Simulation summary

r²SCAN on HSE06 geometries gives interstitial Ni in α-Al2O3 [R-3c] (charge +3, spin 1/2, about Ci symmetry, nucleus: Al with 6 O at 1.80 to 2.12 Å, 2.85 Å from the atom with the most spin, mean of 2 alike) (remark: the isotropic part lacks core polarization) a ²⁷Al isotropic hyperfine coupling constant of -3.62 MHz and a ²⁷Al anisotropic hyperfine constant b (A∥ = a + 2b) of 0.71 MHz.

DFT-HSE06 gives a H_i-Ti_Al pair in w-aluminium nitride (charge -2, spin 1, about Cs symmetry, nucleus: Al with 4 N at 1.82 to 1.91 Å, 3.07 Å from the atom with the most spin, mean of 2 alike) (remark: the isotropic part lacks core polarization) a ²⁷Al isotropic hyperfine coupling constant of 10.8 MHz and a ²⁷Al anisotropic hyperfine constant b (A∥ = a + 2b) of 0.59 MHz.